NaTl3(SeO4)2 in P-3m1, no. 164 by r2SCAN shifted to the HSE06 gap => refractive index at long wavelengths 1.93, electronic permittivity 3.71, refractive index at 589 nm 1.97, birefringence at long wavelengths 0.041, birefringence at 589 nm 0.048, Abbe number 27
RbSrCoH6 in F-43m by DFT (r2SCAN) => mean Bader basin volume (Rb) 23.3 Å³, mean Bader basin volume (Sr) 20.4 Å³, mean Bader basin volume (Co) 11.1 Å³, mean Bader basin volume (H) 10.0 Å³